Simulation summary

Within r²SCAN, WPt (space group Pmma) is found to have a resistivity ρ<sub>a</sub> at T = 300 K of 14 micro-ohm cm, a 300 K resistivity in the b direction of 12 micro-ohm cm and a resistivity parallel to c at 300 K of 37 micro-ohm cm.
Within r²SCAN, SrCu<sub>2</sub>GeSe<sub>4</sub> (space group Ama2) is found to have a c<sub>v</sub> at 298 K of 0.316 J/g·K.